Task: estimate the r²SCAN result for a peroxo defect of charge +2 arising from hole self-trapping in noncrystalline In-Ga oxide (In:Ga molar ratio 3:1) (on atoms within a few Å of an O site at the top of the valence band, originally bonded to In at 2.03 Å, In at 2.05 Å, In at 2.21 Å, Fermi level at the conduction band minimum, against the perfect film) (remark: a learned potential made the glass; not checked against measurements, and a related check on crystals missed; one site in one model).
Answer: charged-state formation energy (q = +2) 2.11 eV

Task: estimate the rev-vdW-DF2 result for N2(ads) on TiN(100) with N/Ti termination (remark: this method missed its lab check on binding energies).
Answer: harmonic free energy of adsorption at 10 Pa and 200 °C 0.59 eV, harmonic free energy of adsorption at 10 Pa and 300 °C 0.80 eV and harmonic free energy of adsorption at 10 Pa and 400 °C 1.01 eV

Q: What does HSE06-D3(BJ)//r2SCAN+rVV10 give for the reaction O-H* + HfCp2Cl2 → O-Hf(C5H5)2Cl* + HCl (HfCp2Cl2 = dichlorobis(cyclopentadienyl)hafnium) on a-HfO2 with a surface OH coverage of 6.7 per nm² (1.19 nm² cell) (remark: not checked against measurements; one patch of a glass that a learned potential made)?
A: The reaction energy from the separated reactants to the adsorbed products is -1.02 eV, the overall reaction energy, separated reactants to separated products is -0.49 eV and the product desorption energy is 0.53 eV.

Q: What does ωB97M-V with measured sublimation enthalpies and rev-vdW-DF2's formation energy of the solid give for the reaction Mo(PF3)6(g) + 2 SiH4(g) → MoSi2(s) + 6 PF3(g) + 4 H2(g) (remark: this method missed its lab check)?
A: The enthalpy change of the reaction at 298 K is 0.51 eV.

Task: estimate the r2SCAN+rVV10 result for a free-standing ZrO2 slab (parent phase: tetragonal P42/nmc, orientation: (112), cation layers: 8) (indexed on a 3.6 × 3.6 × 5.2 Å cell, with 4 H2O taken up on each face per 37 Å² cell) (remark: not checked against measurements; it may have no barrier to the lower form; only metastable).
Answer: mean cation q_Bader (cation layer 1 from the surface, two-face average) 2.72 e, mean cation q_Bader (cation layer 2 from the surface, two-face average) 2.67 e, mean cation q_Bader (cation layer 3 from the surface, two-face average) 2.69 e and mean cation q_Bader (cation layer 4 from the surface, two-face average) 2.68 e

Task: estimate the GGA-PBEsol result for the band of the antisymmetric deformation of CH3 bonded to C (2 modes per cell) at the reacting site after the step Si-H* + Si(nPr)Cl3 → Si-Si(nPr)Cl2* + HCl on Si(100)-(2×1), with one H on each dimer atom (1.2 nm² cell) (remark: not checked against measurements; the product may have lower forms).
Answer: per-cell infrared absorption intensity for light polarized normal to the surface 6.1 km/mol

Task: estimate the rev-vdW-DF2 result for the Al3Ti(110) slab with one Mo atom substituted at the Ti site 4.0 Å below its Al-terminated surface.
Answer: Mo height above the topmost atoms of the clean surface -4.05 Å, off-center displacement of Mo 0.02 Å, nearest Mo–Al separation 2.67 Å, Mo Bader charge -1.44 e and greatest distance moved by a host atom 0.08 Å

Task: estimate the rev-vdW-DF2//r2SCAN+rVV10 result for the reaction C5H7O2* + H2O → Hacac + OH* at a full inhibitor layer of acetylacetone (enol) (bound by Hacac + OH* → C5H7O2* + H2O; 3.1 per nm²) on a-Ta2O5 with a surface OH coverage of 4.7 per nm² (1.27 nm² cell) (remark: r2SCAN+rVV10 missed its lab check on layers' densities and losses; one patch of a glass that a learned potential made; the slab has a lower form; the top comes before the co-reactant splits).
Answer: ΔE‡ (from the adsorbed state) 0.44 eV and transition-state energy relative to the separated reactants -0.05 eV

Q: What does harmonic transition-state theory on rev-vdW-DF2 give for CH3I* → CH3* + I* on Al/Co-terminated CoAl(110) (remark: this method missed its lab check on barriers; the program warned about an electronic state)?
A: The log10(k1/s⁻¹), forward step, T = 200 °C is 8.3, the log10(k1/s⁻¹), forward step, T = 300 °C is 9.2, the log10(k1/s⁻¹), forward step, T = 400 °C is 9.8, the log10(k_rev/s⁻¹) at 300 °C, per site at unit coverages is -5.0 and the common logarithm of the reaction probability per molecule striking the surface from the gas at 300 °C is 0.0.

Q: What does r2SCAN-D4//PBE0-D3(BJ) give for the gas-phase reaction Al(OEt)3 + NH3 → Al(NH2)(OEt)2 + EtOH (remark: not checked against measurements)?
A: The reaction enthalpy at 298 K is 45.6 kJ mol⁻¹.

Task: estimate the LAK + Boltzmann transport with a constant mean free path result for orthorhombic SrAu2In2 [Pnma] (r2SCAN structure, axes b < a < c) (remark: the same calculation in r2SCAN missed its lab check).
Answer: ordinary RH at 295 K (H ∥ a, low-field limit, negative if electron-like) 0.306 ×10⁻¹⁰ m³/C, ordinary Hall coefficient R0 at 295 K in a weak field parallel to b (negative for electron-like carriers) 0.386 ×10⁻¹⁰ m³/C, ordinary part of the weak-field Hall coefficient at 295 K for H//c (RH < 0 if electron-like) 1.05 ×10⁻¹⁰ m³/C and ordinary Hall coefficient R0 in the weak-field limit at 295 K, averaged over directions (negative for electron-like carriers) 0.582 ×10⁻¹⁰ m³/C

Task: estimate the RPBE on rescaled r2SCAN geometries result for an unsupported (110) film with a thickness of 2.95 nm, made of cubic RuAl [Pm-3m] (14 atomic layers, with 7.9 H atoms/nm² adsorbed in an ordered layer on the top face, 300 K, current along [1-10]) (remark: not checked against measurements; a slightly lower magnetic state may exist; for the clean film: functionals differ widely on its moments).
Answer: ballistic conductance relative to the clean film along the same crystal direction 0.912